germanium(IV) fluoride (space group I$\bar{4}$3m) by MACE-MPA-0+D3(BJ) (machine-learned potential) (remark: without LO-TO splitting) -> top optical phonon 688 cm-1
Sn$_3$SSe$_2$ (space group C2/c), on the lattice of Pb3SSe2 by CAM-B3LYP -> theoretical band gap 2.47 eV
PtCo$_2$Cu$_3$ (space group P$\bar{6}$m2) by LDA (VWN) -> density of states within about 0.2 eV of the Fermi level 0.957 states/eV per atom, spin polarisation near the Fermi level -63.23 %, largest spin moment on one atom 1.621 μB
beta-nickel monoaluminide, +6.75% shear strain between [001] and [110] by HSEsol -> lowest optical phonon at the zone centre (negative if imaginary) 256.3 cm⁻¹
Y$_4$AgZn (space group P4/mmm) by SCAN+rVV10 -> density of states within about 0.2 eV of the Fermi level 1.295 states/eV per atom
GaAl6P6As (space group R3m) by revPBE0 -> lowest optical phonon at the zone centre (negative if imaginary) 49.98 cm⁻¹
In$_4$GaAs$_5$ (space group Imm2), -2% uniaxial strain along [100] by DFT-PBEsol -> energy relative to the unstrained cell 2.708 meV/atom, uniaxial stress, positive in tension -1.618 GPa
Sn$_3$TiS$_7$Te (space group P3m1) by r2SCAN+D3(BJ) -> bulk modulus 35 GPa